Compound; Symmetry; System; Functional; Remark; Result
bare tetragonal SrTiO3(001), SrO-ended; -; ordered monolayer of the thiol C4H10S (R-SH → RS* + H*, R = butyl, H* on a surface anion); r2SCAN+rVV10 on rev-vdW-DF2 geometries; "this kind of calculation missed its lab check; at one density or more, protons moved, so the layer isn't quite the equation's product"; packing density with the lowest energy per molecule (out of 3.3 and 4.95) 3.30 molecules/nm²
SiHCl3* → SiCl3* + H* over Si-terminated tetragonal WSi2(112) in the presence of 4.0 N(CH3)2 per nm²; -; 1.24 nm² cell; r2SCAN+rVV10//rev-vdW-DF2; "the same calculation in rev-vdW-DF2 missed its lab check on clean surfaces' barriers; the barrier may be too low, as DFT didn't follow the whole path"; "activation barrier from the adsorbed reactant 1.03 eV; energy of the transition state relative to the gas-phase reactant 0.64 eV"
C2H2 adsorbed on O-precovered (7.8 nm⁻²) Si-terminated NiSi2(111); -; 1.15 nm² cell; rev-vdW-DF2; "the surface itself rearranges; the layer rearranges into a lower form than its reference; an adsorbed state may be short-lived; the layer has a lower arrangement that the search missed; the search may have missed a lower arrangement of the layer; may include a further rebuilding of the surface"; "shortest bond from adsorbate C to surface Si 1.87 Å; shortest bond from adsorbate C to surface Ni 2.16 Å; C-H bond length within the adsorbate 1.10 Å; C-C bond length within the adsorbate 1.40 Å"
non-crystalline In–Ga–Zn oxide with [In]:[Ga]:[Zn] = 3:2:1; -; "In atom (bonded to 6 O; 3.73 Å from the defect) at an O vacancy (charge +2; the missing O was bonded to 1 In, 1 Ga and 1 Zn; nearest metals In at 2.2 Å, Ga at 2.5 Å, Zn at 2.7 Å, Zn at 2.7 Å and In at 3.5 Å)"; DFT-r2SCAN; "such values missed their lab check, which had only other elements; a learned potential made the glass; the sign means little, as η is near 1"; "quadrupole coupling C_Q of ¹¹⁵In 58 MHz; field-gradient asymmetry η 0.94"
silicon-I; -; As–Cl complex (As_Si–Cl_i), net spin 1 μB at charge +1 and 0 μB at charge 0, in a metastable form at charge 0; DD-r2SCAN; "one charge is never the lowest (negative U); one vibration describes it poorly; such barriers missed their lab check, and real ones can be far lower"; Marcus capture barrier (electron capture at charge +1) 0.01 eV
zinc-blende GaP; F-43m; Pt on Ga's site, charge -2, spin 1/2, about Cs symmetry, nucleus: P with 3 Ga at 2.31 to 2.32 Å and 1 Pt at 2.33 Å, 2.33 Å from the atom with the most spin; PBEsol on HSE06 geometries; -; net spin on the atom (in its Voronoi cell) 0.025 electrons
non-crystalline In–Ga–Zn oxide with [In]:[Ga]:[Zn] = 1:1:4; -; "O atom (bonded to 1 In, 1 Ga and 2 Zn; 3.21 Å from the defect) at interstitial H (charge -1; as a hydroxyl; nearest metals Zn at 2.5 Å, Zn at 2.5 Å, In at 2.7 Å, Zn at 2.7 Å and Zn at 2.8 Å)"; DFT-r2SCAN; "such values missed their lab check; a learned potential made the glass; metals trap two of the electrons, and in HSE06 such forms are almost never as stable as charge +1; includes a lasting rearrangement of the glass; the sign means little, as η is near 1"; "quadrupole coupling C_Q of ¹⁷O 2.20 MHz; field-gradient asymmetry η 0.95"
V2AlC (vanadium aluminum carbide); #194; Ni diffusing by the vacancy mechanism, on Al's site, paired with a vacancy of Al; DFT-r2SCAN; "not checked against measurements; activation energies built on it missed their lab check"; "migration barrier (within the (001) plane) 0.88 eV; top of the highest hop in which the guest moves (above the lowest guest-vacancy pair) 0.88 eV"